Simulation summary

With HSE06 (partly with r2SCAN force constants) + T-matrix and Boltzmann transport, we obtain for C-site Pt in 4H-SiC (No. 186) (4H structure, k site of the C sublattice, defect charge +2, phonon-carrier scattering excluded, isotropic average) (remark: the same calculation in r2SCAN missed its lab check on dopants that give free carriers; the defect's scattering is probably a little low; from a small supercell, whose images affect the defect strongly) a lattice thermal conductivity κL (300 K, 1e17 defects/cm³) of 465 W/(m·K), a lattice component of the thermal conductivity at 300 K with 1 × 10¹⁸ defects per cm³ of 432 W/(m·K), a κph (T = 300 K, n_def = 1 × 10¹⁹ cm⁻³) of 310 W/(m·K) and a lattice heat conductivity for 1 × 10²⁰ defects per cubic centimetre at 300 K of 119 W/(m·K).